According to r²SCAN, Lu2Mn3Ru (space group P63/mmc) has a largest atomic moment of 3.51 μB, a magnetisation of 0.00 T, a size of the spin polarisation at Fermi level of 0.00 % and a lead of parallel spins over the best other order of -245 meV per magnetic atom. At the GGA-PBEsol level, Mn3Si (space group Pm-3n) (remark: the magnetic order is undecided) shows a largest atomic moment of 0.84 μB, a magnetisation of 0.00 T, a size of the spin polarisation at Fermi level of 0.00 % and a lead of parallel spins over the best other order of -3 meV per magnetic atom. When Mn3Si (D0_3, Fm-3m) is measured, the ordered moment is 1.72 μB (for Mn, 4.2 K, C site). According to r²SCAN, trigonal FeRhAl2 (space group No. 164) (remark: the magnetic order is undecided) has a largest atomic moment of 2.69 μB, a magnetisation of 0.53 T, a size of the spin polarisation at Fermi level of 25 % and a lead of parallel spins over the best other order of 3 meV per magnetic atom. According to r²SCAN, rhombohedral MnFe (space group No. 166) has a largest atomic moment of 3.81 μB, a magnetisation of 1.97 T, a size of the spin polarisation at Fermi level of 54 % and a lead of parallel spins over the best other order of -35 meV per magnetic atom. According to r²SCAN, orthorhombic FePd5Si3 (space group No. 38) has a largest atomic moment of 2.04 μB, a magnetisation of 0.18 T, a size of the spin polarisation at Fermi level of 31 % and a lead of parallel spins over the best other order of 7 meV per magnetic atom. According to r²SCAN, cubic Y3VPd12 (space group No. 229) has a largest atomic moment of 1.87 μB, a magnetisation of 0.00 T, a size of the spin polarisation at Fermi level of 0.00 % and a lead of parallel spins over the best other order of -119 meV per magnetic atom. At the r²SCAN level, cubic GaPa4Se3 (space group No. 221) shows a largest atomic moment of 0.71 μB, a magnetisation of 0.09 T, a size of the spin polarisation at Fermi level of 70 % and a lead of parallel spins over the best other order of 25 meV per magnetic atom. At the r²SCAN+rVV10 level, hexagonal Pt2TiSiS6 (space group No. 194) (remark: the magnetic order is undecided) shows a largest atomic moment of 0.12 μB, a magnetisation of 0.03 T, a size of the spin polarisation at Fermi level of 6 % and a lead of parallel spins over the best other order of 2 meV per magnetic atom. According to r²SCAN, hexagonal Lu2Co3Ru (space group No. 194) has a largest atomic moment of 1.72 μB, a magnetisation of 0.56 T, a size of the spin polarisation at Fermi level of 52 % and a lead of parallel spins over the best other order of 5 meV per magnetic atom. According to r²SCAN, Ti4CoNi (space group F-43m) (remark: the magnetic order is undecided) has a largest atomic moment of 0.16 μB, a magnetisation of 0.09 T, a size of the spin polarisation at Fermi level of 19 % and a lead of parallel spins over the best other order of 2 meV per magnetic atom. According to r²SCAN, hexagonal VSi2N4 (space group No. 194) (remark: the magnetic order is undecided) has a largest atomic moment of 0.80 μB, a magnetisation of 0.16 T and a lead of parallel spins over the best other order of 0.0 meV per magnetic atom. According to r²SCAN, GdCu3O3 (space group R-3c) has a largest atomic moment of 6.85 μB, a magnetisation of 0.00 T and a lead of parallel spins over the best other order of -3 meV per magnetic atom.